According to HSE06-D3(BJ)//r2SCAN+rVV10, the etch step (*Ge)(*GeH)2GeF + F2(g) → (*Ge)(*GeH)GeF2 + *GeHF (F2 breaking the Ge-Ge chain bond) on H/Ge(110) at a coverage of one H on every top-layer Ge atom (cell area 1.36 nm²) (remark: its k-points omit Γ, so the gap may be too wide) has a calculated initial thin-slab band gap including surface states of 2.48 eV, a position of the slab's highest filled level prior to reaction, with the vacuum level set to zero of -5.36 eV and an energy of the lowest unoccupied state of the initial slab, referenced to vacuum of -2.88 eV.

According to r2SCAN+rVV10, Br-substituted hydroxylated MgO(111) (13.1 bridging OH/nm² before substitution, 1.1 OH/nm² replaced) (0.92 nm² supercell) has a mean Bader charge before modification of surface Mg bonded to 1 Br of the added atoms of 1.75 e, a mean atoms-in-molecules (AIM) Bader charge after the modification for surface Mg having 1 added Br in its coordination shell of 1.74 e, a mean d(Mg–O) of intact back bonds, pre-modification, surface Mg receiving 1 added Br of 2.068 Å and an average length of the unbroken Mg–O back bonds after surface modification, for surface Mg atoms with 1 added Br attached of 2.036 Å.

At the r2SCAN+rVV10 level, Ti_Hf at the 180° domain wall on (010) in polar orthorhombic Hf0.5Zr0.5O2 (space group Pca2_1) (tetragonal distortion pattern retained, polar layers in registry, alternating (001) cation planes, q = 0, defect at fractional coordinates (0, 0, 0) of the nonpolar parent, 53 Å² of wall per defect) shows a shortest bond distance around Ti at the energetically preferred domain-wall site of 1.88 Å, a Bader atomic charge of Ti in the minimum-energy configuration at the domain wall of 2.36 e, a smallest Ti bond length, lower-energy domain of 1.87 Å and a Bader charge on Ti in the energetically favoured domain of 2.36 e.

According to rev-vdW-DF2 on r2SCAN+rVV10 geometries, one S atom on free-standing graphene with a 21.8° tilt boundary of pentagons and heptagons (remark: r2SCAN+rVV10 missed the one such barrier measured; bonds of the sheet break open; partly strain, at r2SCAN+rVV10's lattice constant) has a relative energy ΔE at the permeation TS (vs. free atom) of 3.68 eV and an energy at the highest point of the path through the sheet, relative to an adatom on the pristine sheet of 4.52 eV.